Task: estimate the r2SCAN+rVV10 result for a surface Ni atom (bonded to 4 Si, and to Mg of the adsorbate; level with the adsorbate-free surface's top heavy atom) beside adsorbed MgCp2 (with a ligand detached from its metal) on bare, unpassivated NiSi(010) (space group No. 62, Pnma setting, b shortest) (coverage 0.89 per nm²) (remark: the thin slab distorts; the surface is metastable, as it has a lower form; partly dissociated, with a bond stretched by over 18%; at best metastable, as a reacted form is lower).
Answer: shortest bond length Ni-Si 2.21 Å, longest bond length Ni-Si 2.35 Å and bond length Ni-Mg (to the adsorbate) 2.85 Å